* LuAc2ScO6 in P21/c: HSE06 hybrid DFT volume 15 Å³/atom